Computed values

[r2SCAN+rVV10] a free-standing (111) film of 5 cation layers cut from polar orthorhombic (Pca21) Hf0.5Zr0.5O2, polar axis c, Hf and Zr in alternate planes, with 2 × (O replaced by NH) on each face per 45 Å² cell (remark: not checked against measurements): layer-resolved ECoN, cation layer 1 from the positive (P+) polar surface = 5.7, layer-resolved ECoN, cation layer 2 from the positive (P+) polar surface = 6.7, layer-resolved ECoN, cation layer 3 from the positive (P+) polar surface = 6.6, layer-resolved ECoN, cation layer 4 from the positive (P+) polar surface = 6.6, layer-resolved ECoN, cation layer 5 from the positive (P+) polar surface = 5.9
[ωB97M-V//ωB97X-D3(BJ)] MgH + OH dissociation channel of the isolated MgH(OH) molecule (remark: not checked against measurements): BDE at 0 K = 4.77 eV
[PBE0-D3(BJ)/SMD//B3LYP-D4] the aqueous oxidation of the Si-Si bond of SiH2(OH)-SiH(SiH3)2 (a cluster model of silicon) by peracetic acid, 3 further explicit waters, etchant at 1 mol/L, multistep oxidation (remark: this method missed its lab check; in ωB97M-V/SMD it lies below a neighboring minimum, so is no barrier from that side): free energy of TS1 (Si–O formation with H transfer) relative to the isolated reactants at 25 °C = 66.6 kJ/mol, ΔG of TS2 vs. separated reactants (H transfer, 25 °C) = 66.6 kJ/mol
[optB88-vdW//rev-vdW-DF2] deposition of MoSi2(s) from Mo(PF3)6(g) and 2/3 Si3H8(g), releasing 6 PF3(g) and 8/3 H2(g) (remark: this method missed its lab check, putting depositions too far uphill): reaction energy (electronic) = 1.65 eV, free energy change of the reaction at 200 °C, 1 bar of each gas = -3.67 eV, free energy change of the reaction at 300 °C, 1 bar of each gas = -4.66 eV, free energy change of the reaction at 400 °C, 1 bar of each gas = -5.64 eV
[HSE06 ΔSCF] nitrided SiO2 on Si(001), Si atom (bonded to 3 O at 1.60 to 1.63 Å and 1 S at 2.10 Å; bonded to the added S; 2.2 Å into the amorphous SiO2 from the interface) at an N dangling bond (backed by two Si) with S in place of the N (charge 0; 2.1 Å into the amorphous SiO2 from the interface) in a stack (remark: atoms' shifts narrowly missed their lab check; one small model of the interface; the frozen core made Si's shifts 12% too large in test molecules): Si 2p core-level shift relative to the same atom in the defect-free structure = 0.08 eV
[r2SCAN with HSE06 band edges] ferroelectric LiTaO3 [R3c], In on Ta's site, in the growth that favours it most, with chemical potentials relative to the elements of -2.98 eV for In and -8.51 eV for Ta (remark: not checked against measurements): formation energy E_f of the defect with charge +2 for a Fermi level at the top of the valence band = 1.85 eV, formation energy E_f of the defect with charge +1 for a Fermi level at the top of the valence band = 3.16 eV, formation energy E_f of the defect with charge 0 for a Fermi level at the top of the valence band = 4.59 eV, formation energy E_f of the defect with charge -2 for a Fermi level at the top of the valence band = 6.35 eV, formation energy (EF = Eg/2) = 0.92 eV
[ωB97M-V//ωB97X-D3(BJ)] the gas-phase dissociation C2F5CN⁺ (much stretched) → CF3CFCN + F⁺, parent molecule: pentafluoropropionitrile (remark: not checked against measurements; DFT may falsely share the charge between the ion's pieces): 0 K dissociation energy = 9.70 eV
[harmonic transition-state theory on RPBE//rev-vdW-DF2] reaction Rh(EtCp)(CO)2* → Rh(CO)2* + (EtCp)* on Rh(111) (remark: it probably has a faster way to split; DFT didn't follow the whole path): 200 °C forward rate constant, log10(k/s⁻¹) = 4.6, 300 °C forward rate constant, log10(k/s⁻¹) = 6.0, 400 °C forward rate constant, log10(k/s⁻¹) = 7.0, log10 of the reverse rate constant in s⁻¹ at 300 °C, per site at unit coverages = 5.8, log10 of the reactive sticking coefficient at 300 °C = -1.3
[r2SCAN-D4/SMD//B3LYP-D4] the aqueous cleavage of the Si-O bond of Si(OH)3-OSiH3 (a cluster model of SiO2) by acid hydrolysis with H3O⁺, 3 further explicit waters, etchant at 1 mol/L, associative path (remark: this method missed its lab check; the change with temperature is unreliable; probably too high, as the hydronium must stay beside the bond): log10 of the reaction rate per bond in 1/s from the Eyring equation at 80 °C with 1 M etchant = -0.8, log10 of the reaction rate per bond in 1/s from the Eyring equation at 160 °C with 1 M etchant = -0.2
[transition-state theory on r2SCAN on r2SCAN+rVV10 geometries] SiO2 glass with six Si atoms per OH group (represented by Si36O75H6), one Ar atom (remark: not checked against measurements; the glass is a bond-switching model; uncertain by an order of magnitude or more; a real film may be far more permeable): common logarithm of the infinite-dilution permeability in mol m⁻¹ s⁻¹ Pa⁻¹ at T = 25 °C (median of 5 supercells) = -33.5, common logarithm of the infinite-dilution permeability in mol m⁻¹ s⁻¹ Pa⁻¹ at T = 200 °C (median of 5 supercells) = -26.3, common logarithm of the infinite-dilution permeability in mol m⁻¹ s⁻¹ Pa⁻¹ at T = 400 °C (median of 5 supercells) = -22.6
[r2SCAN+rVV10 + transition-state theory with a kT/h prefactor] regular In–O bond near the interface between amorphous In2O3 and amorphous HfO2 on top of it, 1.1 Å into the amorphous In2O3 from interface 2, total charge 0, reaction: In-O + H2 → In-H + H-O (remark: one path at one site in one model; an end point may not be fully relaxed; not checked against measurements): log10(k_forward [s⁻¹]), ZPE included, at 125 °C = 10.3, log10(k_forward [s⁻¹]), ZPE included, at 400 °C = 11.6, log10 kr (s⁻¹, ZPE-corrected, T = 125 °C) = 6.3, log10 kr (s⁻¹, ZPE-corrected, T = 400 °C) = 9.2
[r²SCAN] alpha-Al2O3 [R-3c], interstitial C, charge 0 (remark: such values missed their lab check): mean O 1s BE shift vs. defect-free bulk in the initial-state approximation (2 atoms 2.7 Å from the defect centre, higher-valued of 2 groups at this distance) = 0.09 eV, initial-state O 1s core-level shift ΔEB with respect to the perfect crystal for the atom at 2.8 Å from the defect centre = 0.08 eV, initial-state O 1s core-level shift ΔEB with respect to the perfect crystal for the atom at 3.0 Å from the defect centre = -0.22 eV, initial-state O 1s core-level shift ΔEB with respect to the perfect crystal for the atom at 4.0 Å from the defect centre = 0.23 eV
[HSE06 on r2SCAN geometries] amorphous In2O3, O atom (bonded to 4 In; 2.58 Å from the defect) at an O vacancy holding two H (charge +2; as one H on metal and a hydroxyl; the missing O was bonded to 4 In; nearest metals In at 2.0 Å, In at 2.3 Å, In at 2.4 Å, In at 3.0 Å and In at 3.7 Å) (remark: such values missed their lab check; a learned potential made the glass): ¹⁷O quadrupole coupling C_Q (eQV_zz/h) = -2.33 MHz
[HSE06] H_i in a-In-Ga-Zn-O (In:Ga:Zn = 1:2:1), average over sites (remark: a learned potential made the glass; not checked against measurements; the RPA puts such levels lower in energy): E_CBM − ε(+1/-1) (hydride only for q = -1) = -0.66 eV
[LC-ωPBE-D3(BJ)/SMD//B3LYP-D4] F⁻-assisted Ge–Si hydrolysis step in the aqueous etching of SiGe (modeled by the Ge(SiH3)(OH)2-SiH3 cluster), plus 3 explicit H2O, etchant conc. 1 M, proceeding associatively (remark: this method missed its lab check): G(reactant complex) − G(separated reactants) at 25 °C = 20.4 kJ/mol, free energy of TS1 with respect to the isolated reactants at 25 °C (Ge–O formation with 3 H transfers) = 88.1 kJ/mol, ΔG for forming the first intermediate, an adduct, from the separate reactants at 25 °C = 83.4 kJ/mol, ΔG of TS2 vs. separated reactants (Ge–Si cleavage, 25 °C) = 148.7 kJ/mol, G(INT2) − G(separated reactants) at 25 °C (bond broken, new group on the center) = 143.8 kJ/mol, ΔG of the product complex vs. separated reactants (25 °C) = -1.3 kJ/mol
[r2SCAN+rVV10] organosilicate glass (SiCOH) with CH2 as a quarter of its bridges (modelled as Si32C16O48H32), reaction Si-C + HCl → Si-Cl + H-C of one molecule with one Si-C bond, at one 1.87 Å bond picked for a low transition state, with the attacked Si bonded to 2 O and 2 C, and the leaving C to 2 H and 2 Si at angles of 109°, 110° and 111° to the bond, with the molecule beside it, before it reacts (remark: the glass is a bond-switching model): Si···C separation of the attacked centre and the leaving atom = 1.87 Å, distance between the attacked Si and the Cl of the molecule = 3.96 Å, Cl(molecule)–H(transferred) distance = 1.31 Å, d(C_leaving–H_transferred) = 3.47 Å
[r²SCAN] a-In–Ga–Zn–O with cation ratio In:Ga:Zn = 10:1:1, O atom (neighbours In at 2.05 Å (which has 3 O), In at 2.07 Å (5 O), In at 2.08 Å (5 O); 2.78 Å from the defect) at an O vacancy (charge +1; the missing O was bonded to 3 In; nearest metals In at 1.7 Å, In at 2.2 Å, In at 2.3 Å, In at 3.2 Å and In at 3.6 Å) (remark: a learned potential made the glass; this form is never the stable one in HSE06): s-orbital spin population in the atom's PAW sphere = 0.004 electrons, p-orbital spin population in the atom's PAW sphere = 0.057 electrons
[rev-vdW-DF2//r2SCAN+rVV10] pristine InP(110), reaction AsH2C(CH3)3(g) → AsHC(CH3)3* + H* (dissociative adsorption; AsHC(CH3)3 goes to the In atom and H to the P atom) at two top atoms that surface each other across a trough (bare In and bare P), 1.47 nm² surface cell (remark: r2SCAN+rVV10 missed its lab check on barriers): E(TS) − E(adsorbed reactants) = 0.37 eV, TS energy relative to isolated reactants = -0.49 eV, reverse activation barrier Ea,r = 0.26 eV
[RPBE//r2SCAN+rVV10] bare TiN(100), inhibitor layer of hexanethiol (bound by HexSH → C6H13S* + ½ H2), 1.78 nm² cell (remark: r2SCAN+rVV10 missed its lab check on layers' densities and losses; its electronic state is in doubt): reaction energy per added molecule from 5.6 to 6.2 per nm² = 2.19 eV
[rev-vdW-DF2] CH3OH(ads) → CH3(ads) + OH(ads) on mixed-terminated (Ni/Si) NiSi(111): stretched C-O bond length in the TS geometry (bond breaking) = 2.11 Å, ν‡ (magnitude of the imaginary frequency, fixed slab) = 343 cm⁻¹, net Bader charge of the adsorbate at the transition state = -0.51 e, ZPE correction to the forward barrier = -0.16 eV
[rev-vdW-DF2] SiH on Co/Si-terminated CoSi(100) with 12.8 preadsorbed Si atoms per nm², 1.17 nm² surface supercell (remark: this method missed its lab check on clean surfaces; the surface itself rearranges; the layer rearranges into a higher form than its reference, and a lower one may exist): ΔE_form (ref. SiH4(g) and H2(g)) = 0.14 eV, ΔE_ads relative to the clean surface (positive = weaker adsorption) = 0.62 eV
[HSE06 on r2SCAN geometries] amorphous form of InGaZnO4, O atom (bonded to 2 In, 1 Ga and 1 Zn; 2.61 Å from the defect) at interstitial H (charge -1; as H on metal; nearest metals Zn at 1.6 Å, Ga at 1.7 Å, Zn at 3.0 Å, Zn at 3.2 Å and Ga at 3.3 Å) (remark: such values missed their lab check; a learned potential made the glass; usually not the lowest form at this charge): ¹⁷O quadrupole coupling C_Q (eQV_zz/h) = 1.94 MHz
[ωB97M-V/SMD//B3LYP-D4 with no outer waters] the aqueous conversion of [Hf(CO3)(OH)2(H2O)3] (pentagonal bipyramidal, singlet, ligand bound by 2 O) to [Hf(CO3)(OH)2(H2O)2] (trigonal prismatic, singlet, ligand bound by 2 O), balanced by liquid water; ligand, in any protonation state: carbonate (remark: not checked against measurements): standard free energy change ΔG° at 25 °C = 12.6 kJ/mol
[transition-state theory on optB88-vdW//r2SCAN+rVV10] dried a-SiO2 with strained, exposed Si sites and 1.4 free OH/nm², reaction Ru(tmm)(CO)3 → Ru(tmm)(CO)2* + CO (Ru(tmm)(CO)3 = tricarbonyl(trimethylenemethane)ruthenium), at a gas pressure of 10 Pa, in a 1.45 nm² simulation cell (remark: r2SCAN+rVV10 missed its lab check on sticking probabilities; a lower path may exist; one patch of a glass that a learned potential made; the slab has a lower form; with estimated vibrations): log10 of the net rate per site in s⁻¹ at 150 °C, for this reaction in the absence of competing ones = -13.1, log10 of the net rate per site in s⁻¹ at 250 °C, for this reaction in the absence of competing ones = -10.8, log10 of the net rate per site in s⁻¹ at 350 °C, for this reaction in the absence of competing ones = -9.2, log10 of the net rate per site in s⁻¹ at 450 °C, for this reaction in the absence of competing ones = -8.1
[r2SCAN + T-matrix and Boltzmann transport] zinc-blende gallium arsenide, P_Ga, neutral, defect concentration 1 × 10²⁰ cm⁻³ (remark: this method missed its lab check): average phonon-defect scattering rate at 0.5 THz due to the mass difference only = 0.0033 ns⁻¹, average phonon-defect scattering rate at 1 THz due to the mass difference only = 0.061 ns⁻¹, average phonon-defect scattering rate at 1.5 THz due to the mass difference only = 0.41 ns⁻¹, average phonon-defect scattering rate at 2 THz due to the mass difference only = 2.6 ns⁻¹, average phonon-defect scattering rate at 3 THz due to the mass difference only = 18 ns⁻¹, average phonon-defect scattering rate at 4 THz due to the mass difference only = 3.4 ns⁻¹
[ωB97M-V//ωB97X-D3(BJ)] gas-phase dissociation Cu(acac)(CNMe)⁻ → Cu(acac) + CNMe⁻ (as loosely held pieces), CNMe: methyl isocyanide, acac: acetylacetonato (remark: not checked against measurements; the ion is at best metastable; a dipole-bound anion wouldn't show in this basis): 0 K dissociation energy = 1.87 eV
[transition-state theory on rev-vdW-DF2] a single Ge adatom on Si(111), with one H on each top Si atom (remark: the same calculation in r2SCAN+rVV10 missed its lab check on barriers; it has partly or wholly broken a bond of the surface; the prefactor is assumed, and may be tenfold off): jump rate per path along the easiest diffusion direction at 25 °C = 8.1e-05 s⁻¹, jump rate per path along the easiest diffusion direction at 100 °C = 0.25 s⁻¹, jump rate per path along the easiest diffusion direction at 250 °C = 2600 s⁻¹, jump rate per path along the easiest diffusion direction at 400 °C = 470000 s⁻¹
[r²SCAN] Lu-substituted polar orthorhombic HfO2 with Lu on 18.8% of cation sites and 4.69% of the O sites vacant to compensate it, fully relaxed, one Hf26Lu6O61 special quasirandom structure (SQS), single-domain, x_1 along the long axis and x_3 along P, with P referenced to fluorite (remark: not checked against measurements; the polar phase is strongly distorted; a more distorted form of the stress-free polar phase is lower): piezoelectric tensor element e33 = 0.15 C/m², piezoelectric tensor element e31 = 0.58 C/m², piezoelectric tensor element e32 = -0.18 C/m², piezoelectric tensor element e15 = 0.29 C/m², piezoelectric tensor element e24 = 0.79 C/m²
[ωB97M-V/SMD//B3LYP-D4] the aqueous cleavage of the Ga-O bond of Ga(OH)2(H2O)-OGa(OH)2(H2O) (a cluster model of Ga2O3) by Cl⁻, 3 further explicit waters, etchant at 1 mol/L, a path on which the metal first binds the new group (remark: this method missed its lab check; the metal has fewer neighbors than in many solids, so may react far more easily than its film; the metal may hold too few waters; ωB97M-V's barriers on metals are below measured ones; forms with a further bridge, which can be much lower, were left out): electronic part (gas phase) of the Gibbs activation barrier at 25 °C = 35.6 kJ/mol, continuum solvation correction ΔΔG_solv to the free-energy barrier at 25 °C = -10.6 kJ/mol, zero-point component ΔE_ZPE of the Gibbs activation energy at 25 °C = -2.1 kJ/mol, thermal enthalpy contribution to ΔG‡ at 25 °C = -2.2 kJ/mol, entropy term (-TΔS) of the free energy barrier at 25 °C = 4.7 kJ/mol
[RPBE on r2SCAN geometries] Al3Sc (scandium trialuminide) [Pm-3m, No. 221], vacancy-mediated Pd diffusion, substitutional on the Al site, paired with V_Al (remark: not checked against measurements; activation energies built on it missed their lab check): barrier to long-range 3D migration = 1.16 eV, E_saddle,max (solute hops) − E_min (solute–vacancy pair) = 1.16 eV
[ωB97M-V//ωB97X-D3(BJ)] gaseous InMe2(NCO), name: (isocyanato)dimethylindium (remark: not checked against measurements): ionisation energy (vertical) = 9.71 eV, adiabatic ionization potential = 9.00 eV, adiabatic EA = 0.96 eV, E(neutral) − E(anion) at the anion's equilibrium geometry = 1.91 eV
[HISS] monoclinic hafnium oxide, Nb_Hf, total spin moment of 0 μB in the +1 charge state and 1 μB in the 0 charge state: mass-weighted lattice relaxation ΔQ between the +1 and 0 charge states = 1.35 amu^½ Å, ΔR_max between charge states +1 and 0 = 0.10 Å